Calculated properties

Task: estimate the r2SCAN+rVV10 result for CuAs<sub>2</sub>Cl (R3m).
Answer: DOS-weighted average of E − E<sub>VBM</sub> over occupied Cl 3p states -4.20 eV

Task: estimate the r2SCAN+rVV10 result for Cs<sub>2</sub>SnTe<sub>3</sub> (P-1).
Answer: DOS-weighted average of E − E<sub>VBM</sub> over occupied Te 5s states -9.89 eV, 5p-projected electron count per Te site in the occupied bands 4.7 and DOS-weighted average of E − E<sub>VBM</sub> over occupied Te 5p states -1.11 eV

Task: estimate the r²SCAN result for La<sub>2</sub>H<sub>2</sub>TeSe (P-3m1).
Answer: DOS-weighted average of E − E<sub>VBM</sub> over occupied Te 5s states -9.62 eV, 5p-projected electron count per Te site in the occupied bands 4.5, DOS-weighted average of E − E<sub>VBM</sub> over occupied Te 5p states -1.17 eV, 4p-projected electron count per Se site in the occupied bands 4.6 and DOS-weighted average of E − E<sub>VBM</sub> over occupied Se 4p states -1.82 eV

Task: estimate the r2SCAN+rVV10 result for Ge<sub>4</sub>Te<sub>3</sub>Se (R3m).
Answer: DOS-weighted average of E − E<sub>VBM</sub> over occupied Te 5p states -3.27 eV, 4p-projected electron count per Se site in the occupied bands 4.3 and DOS-weighted average of E − E<sub>VBM</sub> over occupied Se 4p states -3.72 eV

Q: What does r2SCAN+U give for KHgUBr<sub>6</sub> (P-31c)?
A: The DOS-weighted average of E − E<sub>VBM</sub> over occupied U 5f states is -1.91 eV, the 4p-projected electron count per Br site in the occupied bands is 5.3 and the DOS-weighted average of E − E<sub>VBM</sub> over occupied Br 4p states is -2.47 eV.

Task: estimate the r2SCAN+rVV10 result for Cs<sub>2</sub>YbMgAs<sub>2</sub> (P-4m2).
Answer: DOS-weighted average of E − E<sub>VBM</sub> over occupied As 4s states -10.75 eV, 4p-projected electron count per As site in the occupied bands 4.4 and DOS-weighted average of E − E<sub>VBM</sub> over occupied As 4p states -2.62 eV

Q: What does r2SCAN+rVV10 give for Ba<sub>2</sub>MgGa<sub>2</sub>As<sub>4</sub> (C2/m)?
A: The DOS-weighted average of E − E<sub>VBM</sub> over occupied As 4s states is -10.49 eV, the 4p-projected electron count per As site in the occupied bands is 4.3 and the DOS-weighted average of E − E<sub>VBM</sub> over occupied As 4p states is -2.53 eV.

Task: estimate the r2SCAN+rVV10 result for TmHBrCl (P6<sub>3</sub>mc).
Answer: DOS-weighted average of E − E<sub>VBM</sub> over occupied Cl 3p states -2.80 eV

Q: What does r²SCAN give for Na3MnIn3S8 (R-3m)?
A: The DOS-weighted average of E − E<sub>VBM</sub> over occupied S 3p states is -1.91 eV.

Task: estimate the r2SCAN+rVV10 result for RbNiPS4 (I4/mcm).
Answer: DOS-weighted average of E − E<sub>VBM</sub> over occupied S 3p states -3.39 eV

Q: What does r2SCAN+rVV10 give for RbSbS<sub>6</sub> (P2<sub>1</sub>/c)?
A: The DOS-weighted average of E − E<sub>VBM</sub> over occupied S 3p states is -3.21 eV.

Q: What does r2SCAN+rVV10 give for KTlTeSe<sub>4</sub> (Cm)?
A: The DOS-weighted average of E − E<sub>VBM</sub> over occupied Te 5s states is -10.77 eV, the 5p-projected electron count per Te site in the occupied bands is 3.7, the DOS-weighted average of E − E<sub>VBM</sub> over occupied Te 5p states is -2.92 eV, the 4p-projected electron count per Se site in the occupied bands is 4.4 and the DOS-weighted average of E − E<sub>VBM</sub> over occupied Se 4p states is -2.71 eV.